DFT results

Task: estimate the linear response in PBEsol result for LiPdH₂ [I4₁/amd].
Answer: electron-phonon interaction constant λ 0.40

Q: What does linear response in r2SCAN give for ScBe2B [Cmcm] (spin-orbit: if heavy)?
A: The electron-phonon interaction constant λ is 0.54.

Q: What does linear response in PBEsol give for HfTaNb2 [Fm-3m]?
A: The electron-phonon interaction constant λ is 2.20.

Task: estimate the linear response in r2SCAN result for In₂AlS₄ [Fd3̄m] (spin-orbit: if heavy).
Answer: electron-phonon interaction constant λ 0.39

Q: What does linear response in r2SCAN give for Sc₅S₄Cl₂ [P3̄m1] (spin-orbit: if heavy)?
A: The electron-phonon interaction constant λ is 0.92.

Q: What does linear response in r2SCAN give for Ti₄NbN₄ [P3m1]?
A: The electron-phonon interaction constant λ is 0.69.

Task: estimate the linear response in r2SCAN result for Y₇In₂CN₄ [P3̄m1] (spin-orbit: if heavy).
Answer: electron-phonon interaction constant λ 0.38

Q: What does linear response in PBEsol give for La₂YMg₂ [I4/mmm]?
A: The electron-phonon interaction constant λ is 0.75.

Task: estimate the linear response in r2SCAN result for CaY₂Se₃ [P3̄m1].
Answer: electron-phonon interaction constant λ 0.49

Q: What does linear response in r2SCAN give for Cu₄AgBe₃ [P4/mmm] (spin-orbit: if heavy)?
A: The electron-phonon interaction constant λ is 0.31.

Task: estimate the linear response in r2SCAN result for Hf3Ti2TaN6 [Cm].
Answer: electron-phonon interaction constant λ 0.91

Q: What does linear response in r2SCAN give for Ti₆Nb₂CN₇ [R3̄m] (spin-orbit: if heavy)?
A: The electron-phonon interaction constant λ is 0.97.

Q: What does linear response in r2SCAN give for ordered Ba₀.₅Ca₀.₅Ga₂ [P6/mmm] (spin-orbit: if heavy)?
A: The electron-phonon interaction constant λ is 0.46.

Task: estimate the linear response in r2SCAN result for Ru₄ZnSi₃ [P4/nbm] (spin-orbit: if heavy).
Answer: electron-phonon interaction constant λ 0.23

Q: What does linear response in r2SCAN give for Ti2V2C3 [Cmmm]?
A: The electron-phonon interaction constant λ is 0.28.

Q: What does linear response in r2SCAN give for Nb6GaAs [Pm-3]?
A: The electron-phonon interaction constant λ is 1.58.